Calculated properties

CaNiPN [P4/nmm] by r²SCAN -> V/N 13 Å^3/atom
PdAlO2 [P63/mmc] by r²SCAN -> theoretical energy band gap 0.0 eV
PdSBrCl [P-1] by HSE06 -> theoretical min. direct gap 2.49 eV
CaB2O2S2 [R-3] by r²SCAN -> V/N 17 Å^3/atom
w-AlN by r²SCANh -> magnetization M 0.0 Bohr magnetons per atom
BaSb2S4 [C2/m] by an independent-particle absorption spectrum (r²SCAN+rVV10, shifted to HSE06's gap) -> birefringence (λ = 589 nm) 0.851, 589 nm refractive index 3.41, theoretical optical absorption edge minus bandgap 0.21 eV
Cs3Sn2Br7 [I4/mmm] by r²SCAN+rVV10 -> heat of formation -1.5 eV atom⁻¹
Bi3LaS6 [Pmc21] by r²SCAN, of the electrons alone, at long wavelengths -> birefringence δ 0.330, index of refraction 3.181
Sb4Te2Se [R-3m], temperature: 300 by r²SCAN -> Seebeck coefficient at zero doping and T = 300 K supported by both carrier scattering models 108 μV/K
pyrochlore AlF3 by a fit to the RPA's screening (on r²SCAN's bands) -> reciprocal screening length 1.43 Å⁻¹
Lu3YB4 [P-6m2] by r²SCAN -> V/N 16 Å^3/atom
Tl5Se4 [P-3m1] by r²SCAN -> logarithmic average phonon frequency ω_log in r2SCAN 6.3 meV, clean-limit London penetration depth (r2SCAN) 99 nm, coherence length ξ of the defect-free superconductor calculated with the r2SCAN functional 649 nm, λ_ep⟨(ħω)²⟩ with the r²SCAN functional 44 meV²
MnCaLi2F6 [R3] by r²SCAN+U -> mass density 3.25 g cm⁻³
YOs4P12 [Im-3] by r²SCAN -> magnetization M 0.0 Bohr magnetons per atom
MoLiSe2 [P-1] by r²SCAN -> V/N 18 Å^3/atom
LaTlSe2 [P63/mmc] by r²SCAN+rVV10 -> electron effective mass m* 1.34 mₑ
Sc2SnSe4 [Pnma] by r²SCAN+rVV10 -> wavenumber of the softest optical phonon 9 cm^-1, ω_max(Γ) with LO–TO splitting 297 cm^-1
half-Heusler PdMgSb by r²SCAN+rVV10 -> V/N 21 Å^3/atom
ZnBrCl [Pna21] by DD-r²SCANH with spin-orbit coupling -> difference between the lowest direct and fundamental band gaps (E_dir − E_g) in DD-r2SCANH 0.00 eV
MgCaGe [Pnma] by r²SCAN+rVV10 -> V/N 23 Å^3/atom
ordered BSe0.25S0.75 [P3m1] by r²SCAN -> theoretical energy band gap 2.4 eV
post-perovskite IrNaO3, wavelength: 633, thickness: 10 by PBEsol, from the optical spectrum -> Drude plasma frequency 2.97 eV
Mg5SrSb2As2 [P-3m1] by HSE06 -> theoretical energy band gap 1.3 eV
MgCsH3 [R-3m] by r²SCAN+rVV10 -> mass density 3.27 g cm⁻³, energy above the lowest-energy combination of other phases -4 meV atom⁻¹, E_coh 2.28 eV atom⁻¹